crystal & symmetry & method & result \\
\hline
Bi5 Co5 Nb4 & I$\bar{4}$ & r²SCAN & bulk modulus B$_0$ 135 GPa \\
Hf2AlBi3 & P-4m2 & r²SCAN & density of states at the Fermi level 0.40 per eV per atom \\
Mn1 O8 Rb1 Ru2 & P$\bar{1}$ & r²SCAN & b-axis hole effective mass 0.80 m0; effective hole mass along a direction tilted 5° from the normal to the b–c plane 7.0 m0; effective mass of holes along c* 26 m0 \\
Al2 In1 Sr8 & Immm & r²SCAN & plasma energy 1.45 eV; Fermi velocity v$_F$ (rms) 2.84 ×10⁵ m/s; ρλ 72.7 ×10⁻¹⁶ Ω m²; ω$_p$,min 1.20 eV; largest principal plasma frequency 1.60 eV; ρλ along the most favorable axis 57.9 ×10⁻¹⁶ Ω m² \\
K3 O6 Rb1 Te2 & P$\bar{3}$ & r²SCAN & avg. Bader charge (Rb) 0.85 e; avg. Bader charge (K) 0.86 e; avg. Bader charge (Te) 2.13 e; avg. Bader charge (O) -1.28 e \\
C$_{13}$H$_{20}$O$_2$ & Cc & r2SCAN+rVV10 & enthalpy of formation -0.20 eV per atom \\
Cl6 In1 Pb1 Rb1 & P$\bar{3}$1c & r2SCAN+rVV10 & ab-plane hole mass 15 m0; c-axis hole effective mass 28 m0 \\
Hg1 S3 Zn2 & Fdd2 & r²SCAN & bulk-to-shear modulus ratio 2.62; longitudinal wave velocity 4.41 km s⁻¹; S-wave velocity V$_S$ 2.22 km s⁻¹; Debye velocity 2.48 km s⁻¹; Debye temperature θ$_D$ 266 K; lower limit of lattice thermal conductivity 0.64 W m-1 K-1 \\
KIrV2O8 & C2/m & HSE06 & computed single-spin-channel band gap 3.28 eV \\
Cu1 Pt2 Sn4 & R$\bar{3}$m & r²SCAN & Pt 5d contribution to N(E$_F$) in states per eV per Pt atom 0.19; Cu 3d contribution to N(E$_F$) in states per eV per Cu atom 0.14; Sn 5s contribution to N(E$_F$) in states per eV per Sn atom 0.085; Sn 5p contribution to N(E$_F$) in states per eV per Sn atom 0.33 \\
K3Al2Bi3 & Cmcm & r2SCAN+rVV10 & effective mass of electrons 0.48 m0 \\
Cl4 Cs2 Cu1 I2 & I4/mmm & r2SCAN+rVV10 & distance to the convex hull 37 meV/atom; cohesive energy per atom 2.85 eV per atom; theoretical density 4.17 g/cc; formation energy with SOC -1.311 eV per atom \\